Relaxed structures from a DFT study of interstitial Cl at the ⟨100⟩ edge dislocation in Mo (Im-3m)

They can include metastable forms and reference structures, such as a clean host or a free molecule. Learned potentials proposed many of the starting structures, and made any amorphous part.

The defect in the perfect supercell (ClMo252), relaxed in PBEsol with the first 40 atoms held:
253
Lattice="21.9088 0 0 10.9544 19.9182 0 0 0 8.8525" pbc="T T T"
Mo 14.084 2.213 0
Mo 14.084 6.639 0
Mo 12.519 8.853 0
Mo 15.649 8.853 0
Mo 10.954 11.066 0
Mo 17.214 11.066 0
Mo 21.909 13.279 0
Mo 25.039 13.279 0
Mo 28.169 13.279 0
Mo 23.474 15.492 0
Mo 26.604 15.492 0
Mo 25.039 17.705 0
Mo 14.084 0 2.213
Mo 14.084 4.426 2.213
Mo 14.084 8.853 2.213
Mo 9.39 11.066 2.213
Mo 18.779 11.066 2.213
Mo 23.474 13.279 2.213
Mo 26.604 13.279 2.213
Mo 25.039 15.492 2.213
Mo 14.084 2.213 4.426
Mo 14.084 6.639 4.426
Mo 12.519 8.853 4.426
Mo 15.649 8.853 4.426
Mo 10.954 11.066 4.426
Mo 17.214 11.066 4.426
Mo 21.909 13.279 4.426
Mo 25.039 13.279 4.426
Mo 28.169 13.279 4.426
Mo 23.474 15.492 4.426
Mo 26.604 15.492 4.426
Mo 25.039 17.705 4.426
Mo 14.084 0 6.639
Mo 14.084 4.426 6.639
Mo 14.084 8.853 6.639
Mo 9.39 11.066 6.639
Mo 18.779 11.066 6.639
Mo 23.474 13.279 6.639
Mo 26.604 13.279 6.639
Mo 25.039 15.492 6.639
Mo 17.183 2.214 0.003
Mo 20.232 2.216 0.001
Mo 5.071 2.323 0.048
Mo 15.64 4.43 -0.001
Mo 14.084 11.06 0.003
Mo 9.387 13.273 0.003
Mo 12.518 13.262 0.008
Mo 15.651 13.261 0.007
Mo 18.781 13.273 0.003
Mo 10.932 15.458 0.009
Mo 14.085 15.454 0.016
Mo 17.236 15.461 0.007
Mo 20.353 15.488 0.002
Mo 29.724 15.486 0.003
Mo 12.47 17.605 0.021
Mo 15.703 17.605 0.017
Mo 18.797 17.689 0.005
Mo 21.917 17.7 0.001
Mo 28.161 17.699 0.002
Mo 31.283 17.688 0.005
Mo 17.251 19.87 0.012
Mo 20.365 19.909 -0.001
Mo 26.597 19.914 0
Mo 29.711 19.91 0.002
Mo 32.821 19.866 0.017
Mo 23.057 2.332 0.098
Mo 14.084 19.519 0.169
Mo 3.135 2.2 2.179
Mo 6.35 2.219 2.239
Mo 9.427 2.217 2.216
Mo 12.529 2.213 2.213
Mo 15.64 2.214 2.215
Mo 18.743 2.215 2.224
Mo 4.71 4.448 2.181
Mo 7.86 4.446 2.207
Mo 10.971 4.434 2.213
Mo 17.198 4.433 2.215
Mo 20.307 4.447 2.215
Mo 23.459 4.45 2.187
Mo 12.525 6.644 2.212
Mo 15.645 6.644 2.213
Mo 6.27 6.662 2.199
Mo 9.404 6.654 2.209
Mo 18.766 6.653 2.212
Mo 21.898 6.665 2.203
Mo 25.037 6.654 2.178
Mo 7.828 8.863 2.21
Mo 10.957 8.856 2.212
Mo 17.212 8.856 2.213
Mo 20.341 8.864 2.211
Mo 23.473 8.864 2.201
Mo 26.605 8.864 2.201
Mo 6.26 11.071 2.207
Mo 12.52 11.062 2.217
Mo 15.649 11.06 2.216
Mo 21.91 11.071 2.207
Mo 25.039 11.071 2.206
Mo 7.822 13.277 2.214
Mo 10.951 13.266 2.222
Mo 14.086 13.265 2.224
Mo 17.218 13.267 2.222
Mo 20.346 13.278 2.215
Mo 9.38 15.481 2.223
Mo 12.511 15.464 2.233
Mo 15.658 15.464 2.233
Mo 18.788 15.482 2.221
Mo 21.914 15.489 2.215
Mo 28.164 15.489 2.216
Mo 10.942 17.677 2.237
Mo 17.227 17.681 2.234
Mo 20.354 17.696 2.218
Mo 23.478 17.702 2.214
Mo 26.601 17.701 2.215
Mo 29.724 17.694 2.22
Mo 12.465 19.898 2.247
Mo 15.699 19.895 2.24
Mo 18.812 19.909 2.215
Mo 21.923 19.914 2.214
Mo 28.154 19.912 2.217
Mo 31.263 19.906 2.224
Mo 21.813 2.216 2.264
Mo 14.085 17.631 2.295
Mo 1.526 2.233 4.349
Mo 4.739 2.232 4.329
Mo 3.131 4.489 4.334
Mo 15.644 -0.002 4.427
Mo 7.859 2.216 4.426
Mo 10.971 2.214 4.425
Mo 17.194 2.213 4.429
Mo 20.306 2.215 4.442
Mo 9.41 4.439 4.418
Mo 12.526 4.43 4.423
Mo 15.643 4.429 4.426
Mo 18.76 4.439 4.424
Mo 6.281 4.451 4.401
Mo 21.891 4.453 4.41
Mo 10.963 6.647 4.424
Mo 17.206 6.647 4.425
Mo 4.7 6.66 4.402
Mo 7.838 6.654 4.417
Mo 20.333 6.653 4.42
Mo 23.466 6.66 4.406
Mo 6.263 8.867 4.415
Mo 9.394 8.861 4.422
Mo 18.776 8.861 4.423
Mo 21.906 8.867 4.417
Mo 25.04 8.861 4.41
Mo 7.822 11.069 4.424
Mo 14.085 11.059 4.43
Mo 20.346 11.071 4.423
Mo 23.475 11.072 4.42
Mo 26.602 11.071 4.42
Mo 9.388 13.275 4.429
Mo 12.519 13.265 4.434
Mo 15.65 13.265 4.434
Mo 18.78 13.275 4.429
Mo 10.951 15.479 4.439
Mo 17.218 15.482 4.436
Mo 20.348 15.488 4.429
Mo 29.729 15.486 4.431
Mo 18.788 17.699 4.433
Mo 21.915 17.701 4.427
Mo 28.162 17.7 4.429
Mo 31.289 17.698 4.438
Mo 14.083 19.907 4.423
Mo 17.228 19.909 4.436
Mo 20.358 19.913 4.427
Mo 23.478 19.916 4.426
Mo 29.719 19.91 4.432
Mo 32.851 19.907 4.441
Mo 14.084 15.467 4.453
Mo 12.517 17.698 4.453
Mo 15.654 17.698 4.453
Mo 3.161 2.388 6.277
Mo 1.543 0.002 6.649
Mo 4.722 0.001 6.647
Mo 6.311 2.236 6.589
Mo 9.415 2.216 6.629
Mo 12.527 2.214 6.634
Mo 15.643 2.213 6.637
Mo 18.756 2.215 6.63
Mo 21.867 2.233 6.593
Mo 7.858 4.444 6.628
Mo 10.97 4.433 6.635
Mo 17.2 4.432 6.638
Mo 20.312 4.443 6.633
Mo 4.742 4.479 6.609
Mo 23.428 4.471 6.619
Mo 12.525 6.644 6.638
Mo 15.646 6.644 6.637
Mo 25.038 6.649 6.611
Mo 6.272 6.665 6.621
Mo 9.402 6.653 6.632
Mo 18.768 6.652 6.633
Mo 21.898 6.666 6.62
Mo 7.828 8.864 6.629
Mo 10.957 8.857 6.638
Mo 17.212 8.857 6.639
Mo 20.341 8.866 6.631
Mo 23.474 8.864 6.628
Mo 26.605 8.863 6.627
Mo 6.259 11.07 6.634
Mo 12.52 11.06 6.641
Mo 15.649 11.06 6.641
Mo 21.909 11.071 6.634
Mo 25.038 11.07 6.632
Mo 7.823 13.277 6.641
Mo 10.952 13.269 6.642
Mo 14.085 13.264 6.647
Mo 17.218 13.27 6.641
Mo 20.346 13.278 6.64
Mo 9.384 15.484 6.644
Mo 12.514 15.471 6.648
Mo 15.656 15.47 6.647
Mo 18.786 15.485 6.643
Mo 21.913 15.49 6.639
Mo 28.166 15.49 6.64
Mo 10.948 17.695 6.643
Mo 14.086 17.685 6.646
Mo 17.222 17.694 6.642
Mo 20.351 17.699 6.641
Mo 23.477 17.703 6.638
Mo 26.6 17.703 6.639
Mo 29.726 17.697 6.642
Mo 18.796 19.914 6.645
Mo 21.92 19.914 6.639
Mo 28.158 19.914 6.642
Mo 31.282 19.916 6.652
Cl 3.096 1.642 8.315
Mo 7.927 2.217 8.847
Mo 3.13 4.447 8.81
Mo 9.42 4.443 8.846
Mo 18.748 4.444 8.849
Mo 6.337 4.503 8.837
Mo 21.829 4.516 8.84
Mo 4.694 6.656 8.834
Mo 7.845 6.673 8.844
Mo 20.322 6.674 8.844
Mo 23.473 6.66 8.837
Mo 6.261 8.865 8.842
Mo 9.393 8.859 8.848
Mo 21.907 8.865 8.842
Mo 25.04 8.863 8.837
Mo 7.823 11.067 8.85
Mo 23.475 11.072 8.847
Mo 26.603 11.072 8.846
Mo 10.982 2.215 8.852
Mo 12.528 4.431 8.85
Mo 10.967 6.649 8.85
Mo 17.202 6.648 8.851
Mo 18.775 8.859 8.851
Mo 20.346 11.069 8.851
Mo 23.48 19.915 8.85

The defect in the perfect supercell (ClMo252), relaxed in PBEsol with the first 36 atoms held:
253
Lattice="21.9088 0 0 10.9544 19.9182 0 0 0 8.8525" pbc="T T T"
Mo 10.954 6.639 0
Mo 12.519 8.853 0
Mo 10.954 11.066 0
Mo 14.084 11.066 0
Mo 15.649 13.279 0
Mo 28.169 13.279 0
Mo 20.344 15.492 0
Mo 23.474 15.492 0
Mo 21.909 17.705 0
Mo 10.954 0 2.213
Mo 10.954 8.853 2.213
Mo 9.39 11.066 2.213
Mo 12.519 11.066 2.213
Mo 17.214 13.279 2.213
Mo 18.779 15.492 2.213
Mo 21.909 15.492 2.213
Mo 25.039 15.492 2.213
Mo 23.474 17.705 2.213
Mo 10.954 6.639 4.426
Mo 12.519 8.853 4.426
Mo 10.954 11.066 4.426
Mo 14.084 11.066 4.426
Mo 15.649 13.279 4.426
Mo 28.169 13.279 4.426
Mo 20.344 15.492 4.426
Mo 23.474 15.492 4.426
Mo 21.909 17.705 4.426
Mo 10.954 0 6.639
Mo 10.954 8.853 6.639
Mo 9.39 11.066 6.639
Mo 12.519 11.066 6.639
Mo 17.214 13.279 6.639
Mo 18.779 15.492 6.639
Mo 21.909 15.492 6.639
Mo 25.039 15.492 6.639
Mo 23.474 17.705 6.639
Mo 9.393 0 0
Mo 12.515 0 -0.001
Mo 7.825 2.212 0
Mo 14.082 2.213 0
Mo 20.328 2.187 0.012
Mo 12.514 4.426 0.001
Mo 15.643 4.428 0.005
Mo 18.761 4.433 0.011
Mo 3.133 4.451 0.001
Mo 14.079 6.639 0.002
Mo 17.199 6.648 0.004
Mo 20.291 6.726 0.02
Mo 9.393 8.853 -0.001
Mo 15.641 8.855 0.003
Mo 18.76 8.881 0.005
Mo 21.905 8.891 0.01
Mo 17.21 11.073 0.002
Mo 20.339 11.084 0.002
Mo 26.608 11.082 0.001
Mo 9.389 13.27 -0.001
Mo 12.519 13.268 -0.001
Mo 18.777 13.284 0.001
Mo 21.909 13.29 0.001
Mo 14.088 15.475 0.001
Mo 17.217 15.487 0
Mo 29.729 15.477 0.002
Mo 12.523 17.669 0.007
Mo 15.666 17.68 0.002
Mo 18.785 17.704 0
Mo 25.034 17.706 -0.001
Mo 31.285 17.67 0
Mo 14.125 19.844 0.014
Mo 17.224 19.91 0.001
Mo 1.66 1.978 0.216
Mo 21.754 4.673 0.29
Mo 14.077 -0.001 2.213
Mo 6.272 2.21 2.213
Mo 9.392 2.213 2.212
Mo 12.515 2.213 2.213
Mo 15.635 2.211 2.213
Mo 18.749 2.205 2.196
Mo 21.881 2.2 2.243
Mo 4.724 4.433 2.176
Mo 7.836 4.429 2.206
Mo 10.958 4.425 2.21
Mo 14.08 4.428 2.214
Mo 17.196 4.429 2.223
Mo 23.499 4.441 2.242
Mo 6.273 6.65 2.201
Mo 9.393 6.64 2.212
Mo 12.515 6.64 2.214
Mo 15.639 6.643 2.219
Mo 18.755 6.662 2.235
Mo 25.048 6.67 2.195
Mo 7.833 8.858 2.209
Mo 14.08 8.854 2.214
Mo 17.203 8.863 2.22
Mo 20.332 8.886 2.225
Mo 23.479 8.895 2.201
Mo 26.614 8.872 2.203
Mo 6.263 11.072 2.211
Mo 15.646 11.066 2.215
Mo 18.773 11.079 2.219
Mo 21.906 11.089 2.217
Mo 25.042 11.088 2.21
Mo 7.824 13.273 2.21
Mo 10.954 13.268 2.212
Mo 14.085 13.271 2.212
Mo 20.341 13.288 2.212
Mo 23.473 13.291 2.212
Mo 26.604 13.286 2.211
Mo 9.385 15.47 2.211
Mo 12.521 15.47 2.215
Mo 15.653 15.482 2.217
Mo 28.165 15.486 2.211
Mo 10.948 17.662 2.201
Mo 14.094 17.676 2.22
Mo 17.221 17.697 2.215
Mo 20.347 17.704 2.213
Mo 26.595 17.701 2.21
Mo 29.722 17.687 2.206
Mo 15.665 19.899 2.223
Mo 18.785 19.914 2.216
Mo 28.153 19.908 2.206
Mo 31.287 19.889 2.199
Mo 3.174 2.19 2.261
Mo 20.278 4.445 2.297
Mo 21.901 6.723 2.268
Mo 12.524 19.846 2.257
Mo 3.209 4.449 4.332
Mo 9.392 -0.001 4.426
Mo 12.515 0 4.426
Mo 1.587 2.213 4.399
Mo 4.72 2.206 4.439
Mo 7.834 2.212 4.424
Mo 10.955 2.213 4.426
Mo 14.078 2.214 4.425
Mo 17.194 2.205 4.424
Mo 20.281 2.183 4.365
Mo 6.28 4.431 4.415
Mo 9.393 4.428 4.424
Mo 12.514 4.426 4.428
Mo 15.636 4.428 4.431
Mo 21.884 4.43 4.401
Mo 7.836 6.645 4.418
Mo 14.08 6.64 4.428
Mo 17.204 6.646 4.437
Mo 4.724 6.671 4.402
Mo 20.34 6.66 4.445
Mo 23.481 6.73 4.367
Mo 6.274 8.867 4.419
Mo 9.395 8.855 4.425
Mo 15.642 8.856 4.431
Mo 18.769 8.865 4.437
Mo 21.9 8.898 4.438
Mo 25.051 8.892 4.415
Mo 7.829 11.066 4.423
Mo 17.21 11.071 4.427
Mo 20.338 11.085 4.429
Mo 23.475 11.09 4.423
Mo 26.61 11.084 4.418
Mo 9.389 13.269 4.426
Mo 12.52 13.268 4.426
Mo 18.777 13.286 4.428
Mo 21.907 13.29 4.426
Mo 25.04 13.289 4.425
Mo 10.952 15.469 4.423
Mo 14.088 15.475 4.426
Mo 17.216 15.49 4.426
Mo 26.599 15.492 4.424
Mo 29.726 15.475 4.419
Mo 12.525 17.664 4.432
Mo 15.656 17.694 4.432
Mo 18.784 17.703 4.428
Mo 25.032 17.704 4.426
Mo 28.153 17.692 4.421
Mo 31.284 17.667 4.415
Mo 10.947 19.831 4.367
Mo 14.089 19.898 4.436
Mo 17.222 19.912 4.431
Mo 26.591 19.912 4.422
Mo 29.707 19.889 4.409
Mo 18.749 4.429 4.46
Mo 23.694 4.743 6.344
Mo 21.745 1.892 6.404
Mo 7.827 0 6.64
Mo 14.075 0 6.638
Mo 3.134 2.202 6.631
Mo 6.256 2.213 6.639
Mo 9.387 2.212 6.639
Mo 12.516 2.214 6.641
Mo 15.643 2.212 6.638
Mo 18.759 2.196 6.641
Mo 4.723 4.443 6.628
Mo 7.832 4.428 6.633
Mo 10.958 4.426 6.638
Mo 14.086 4.426 6.64
Mo 17.219 4.424 6.645
Mo 20.345 4.436 6.643
Mo 9.396 6.64 6.637
Mo 12.517 6.639 6.641
Mo 15.644 6.641 6.643
Mo 6.282 6.654 6.635
Mo 25.115 6.761 6.626
Mo 7.836 8.858 6.635
Mo 14.081 8.852 6.641
Mo 17.207 8.86 6.644
Mo 20.334 8.88 6.642
Mo 23.476 8.896 6.63
Mo 26.631 8.897 6.635
Mo 6.265 11.074 6.636
Mo 15.646 11.067 6.642
Mo 18.774 11.077 6.639
Mo 21.907 11.09 6.644
Mo 25.043 11.089 6.636
Mo 7.824 13.275 6.638
Mo 10.956 13.268 6.638
Mo 14.086 13.271 6.638
Mo 20.341 13.288 6.639
Mo 23.471 13.29 6.638
Mo 26.603 13.284 6.638
Mo 9.384 15.47 6.637
Mo 12.52 15.469 6.642
Mo 15.652 15.483 6.637
Mo 28.163 15.485 6.638
Mo 10.949 17.663 6.629
Mo 14.093 17.678 6.639
Mo 17.22 17.701 6.641
Mo 20.346 17.705 6.639
Mo 26.592 17.701 6.637
Mo 29.707 17.666 6.636
Mo 12.538 19.845 6.645
Mo 31.228 19.808 6.624
Mo 15.654 19.911 6.643
Mo 28.146 19.903 6.636
Mo 18.769 6.647 6.65
Mo 21.887 6.708 6.656
Cl 22.669 3.385 7.662
Mo 4.698 2.207 8.848
Mo 6.256 4.427 8.844
Mo 7.833 6.644 8.848
Mo 4.713 6.657 8.844
Mo 23.497 6.701 8.836
Mo 7.828 11.066 8.85
Mo 23.474 11.09 8.85
Mo 10.953 15.469 8.849
Mo 10.932 19.849 8.844
Mo 29.716 19.901 8.847
Mo 10.954 2.213 8.85
Mo 17.212 2.211 8.851
Mo 9.386 4.426 8.852
Mo 6.269 8.864 8.85
Mo 25.048 8.888 8.851
Mo 25.04 13.289 8.851
Mo 26.601 15.493 8.851
Mo 28.157 17.695 8.852
Mo 26.593 19.916 8.851
